Relaxed structures from a DFT study of the gas-phase ligand exchange Sc(Me-amd)Cp2 + AlCl3 → ScCp2Cl + Al(Me-amd)Cl2; Me-amd: N,N'-dimethylacetamidinate

They can include metastable forms and fragments. Learned potentials proposed many of the starting structures.

The products' complex (1 Al, 14 C, 3 Cl, 19 H, 2 N and 1 Sc atoms, singlet), relaxed in ωB97X-D3(BJ):
40
pbc="F F F"
Sc 0.489 1.455 -1.14
C 0.319 -3.502 0.036
H -0.663 -3.732 -0.413
H 0.693 -4.418 0.528
H 1.014 -3.256 -0.779
N 0.259 -2.378 0.938
C -0.504 -2.333 2.032
C -1.424 -3.438 2.451
H -0.838 -4.353 2.629
H -2.137 -3.658 1.641
H -1.98 -3.189 3.363
N -0.305 -1.191 2.661
C -0.882 -0.802 3.923
H -0.426 -1.339 4.773
H -0.7 0.272 4.071
H -1.974 -0.961 3.954
C 2.353 2.289 -2.482
H 2.958 1.563 -3.026
C 1.185 2.927 -2.959
H 0.74 2.797 -3.946
C 0.688 3.761 -1.922
H -0.2 4.392 -1.974
C 1.561 3.644 -0.814
H 1.446 4.143 0.149
C 2.583 2.727 -1.153
H 3.379 2.383 -0.494
C -1.952 1.494 -0.932
H -2.4 2.221 -0.252
C -1.66 1.699 -2.298
H -1.85 2.61 -2.864
C -1.047 0.521 -2.799
H -0.692 0.364 -3.818
C -1.005 -0.428 -1.745
H -0.583 -1.429 -1.803
C -1.554 0.172 -0.592
H -1.645 -0.286 0.392
Al 1.149 -0.751 1.42
Cl 2.938 -0.971 2.552
Cl 2.05 -0.498 -0.721
Cl 0.619 1.475 1.411

An intermediate (1 Al, 14 C, 3 Cl, 19 H, 2 N and 1 Sc atoms, singlet), relaxed in ωB97X-D3(BJ):
40
pbc="F F F"
Sc 1.1 0.204 0.457
C -0.279 0.495 -2.275
H -0.983 1.304 -2.522
H -0.262 -0.223 -3.113
H 0.716 0.951 -2.217
N -0.596 -0.165 -1.008
C -1.849 -0.478 -0.794
C -2.935 -0.066 -1.765
H -3.087 1.025 -1.744
H -3.888 -0.555 -1.545
H -2.641 -0.338 -2.789
N -2.182 -1.198 0.298
C -3.564 -1.16 0.786
H -3.578 -1.496 1.83
H -3.972 -0.137 0.758
H -4.238 -1.828 0.222
C 3.368 -0.703 0.785
H 3.705 -0.895 1.805
C 3.528 0.503 0.067
H 4.019 1.406 0.426
C 2.915 0.344 -1.199
H 2.889 1.098 -1.987
C 2.405 -0.981 -1.275
H 1.871 -1.43 -2.112
C 2.689 -1.625 -0.055
H 2.402 -2.642 0.203
C 1.657 2.123 1.898
H 2.661 2.203 2.312
C 0.558 1.486 2.513
H 0.573 0.971 3.473
C -0.56 1.6 1.651
H -1.548 1.176 1.829
C -0.154 2.333 0.51
H -0.784 2.594 -0.34
C 1.219 2.644 0.649
H 1.829 3.198 -0.065
Al -1.091 -2.595 0.867
Cl -2.191 -3.914 2.103
Cl 0.442 -1.671 2.147
Cl -0.167 -3.558 -0.782
